r2SCAN+rVV10 run on Y4SiSbTe2 in No. 10 finished: L* (CIELAB colour) = 67, CIELAB a* (+ red, − green) = -1, CIE b* = 6, CIE 1976 a,b chroma = 6
DFT-r2SCAN run on zinc gallium arsenide (ZnGa3As4) in No. 121 finished: L* (CIELAB colour) = 55, CIELAB a* (+ red, − green) = -5, CIE b* = -14, CIE 1976 a,b chroma = 15
DFT-r2SCAN run on SrZn2 intermetallic in No. 74 finished: L* (CIELAB colour) = 84, CIELAB a* (+ red, − green) = -1, CIE b* = 1, CIE 1976 a,b chroma = 1
DFT-r2SCAN run on Lu3Tl5 intermetallic in No. 63 finished: L* (CIELAB colour) = 84, CIELAB a* (+ red, − green) = 1, CIE b* = 3, CIE 1976 a,b chroma = 3
DFT-r2SCAN run on Mg3CuAg2 in P4/mmm finished: L* (CIELAB colour) = 91, CIELAB a* (+ red, − green) = -5, CIE b* = -2, CIE 1976 a,b chroma = 5
r2SCAN+rVV10 run on bismuth molybdenum sulfide (BiMoS) in No. 12 finished: L* (CIELAB colour) = 75, CIELAB a* (+ red, − green) = 0.00, CIE b* = 1, CIE 1976 a,b chroma = 1
DFT-r2SCAN run on TaCoRuIn intermetallic in No. 216 finished: L* (CIELAB colour) = 76, CIELAB a* (+ red, − green) = -2, CIE b* = -1, CIE 1976 a,b chroma = 2
DFT-r2SCAN run on MgRhPdCu intermetallic in No. 216 finished: L* (CIELAB colour) = 82, CIELAB a* (+ red, − green) = 0.00, CIE b* = 2, CIE 1976 a,b chroma = 2